Calculated properties

transition-state theory with Eckart tunneling on r2SCAN-D4//ωB97X-D3(BJ) run on the gas-phase protolysis Pt(CH3)2(cod) + CH3OH → Pt(CH3O)(CH3)(cod) + CH4, cod: 1,5-cyclooctadiene (remark: the same calculation in ωB97M-V missed its lab check on rates) finished: log10 of the rate constant in cm³ molecule⁻¹ s⁻¹ (100 °C, high-pressure limit) = -29.6, log10 of the rate constant in cm³ molecule⁻¹ s⁻¹ (200 °C, high-pressure limit) = -26.6, log10 of the rate constant in cm³ molecule⁻¹ s⁻¹ (300 °C, high-pressure limit) = -24.6, log10 of the rate constant in cm³ molecule⁻¹ s⁻¹ (400 °C, high-pressure limit) = -23.1
transition-state theory with Eckart tunneling on ωB97M-V//ωB97X-D3(BJ) run on the gas-phase reaction Ru(C2H5)Cp(CO)2 + B(OH)(OSiH3)2 → Ru(OB(OSiH3)2)Cp(CO)2 + C2H6, second reactant: a molecular model of boron's hydroxyl; surface modeled: silica (remark: not checked against measurements) finished: log10 of the rate constant in cm³ molecule⁻¹ s⁻¹ (100 °C, high-pressure limit) = -35.3, log10 of the rate constant in cm³ molecule⁻¹ s⁻¹ (200 °C, high-pressure limit) = -31.3, log10 of the rate constant in cm³ molecule⁻¹ s⁻¹ (300 °C, high-pressure limit) = -28.6, log10 of the rate constant in cm³ molecule⁻¹ s⁻¹ (400 °C, high-pressure limit) = -26.8
transition-state theory with Eckart tunneling on ωB97M-V//ωB97X-D3(BJ) run on gas-phase abstraction Ru(C2H5)Cp(CO)2 + NH2 → Ru(C2H4)Cp(CO)2 + NH3 (remark: not checked against measurements) finished: log10 of the rate constant in cm³ molecule⁻¹ s⁻¹ (100 °C, high-pressure limit) = -16.3, log10 of the rate constant in cm³ molecule⁻¹ s⁻¹ (200 °C, high-pressure limit) = -15.8, log10 of the rate constant in cm³ molecule⁻¹ s⁻¹ (300 °C, high-pressure limit) = -15.4, log10 of the rate constant in cm³ molecule⁻¹ s⁻¹ (400 °C, high-pressure limit) = -15.1
transition-state theory with Eckart tunneling on PW6B95-D3(BJ)//ωB97X-D3(BJ) run on gas-phase reaction Hf(MeCp)2(CH3)2 + Si(OH)2(OSiH3)2 → Hf(OSi(OH)(OSiH3)2)(MeCp)(CH3)2 + MeCpH, second reactant: a molecular model of a geminal silanol; surface modeled: silica; MeCpH: 1-methylcyclopentadiene (remark: not checked against measurements; part of the path wasn't followed, so the barrier may be higher) finished: log10 of the rate constant in cm³ molecule⁻¹ s⁻¹ (100 °C, high-pressure limit) = -24.2, log10 of the rate constant in cm³ molecule⁻¹ s⁻¹ (200 °C, high-pressure limit) = -22.8, log10 of the rate constant in cm³ molecule⁻¹ s⁻¹ (300 °C, high-pressure limit) = -21.9, log10 of the rate constant in cm³ molecule⁻¹ s⁻¹ (400 °C, high-pressure limit) = -21.2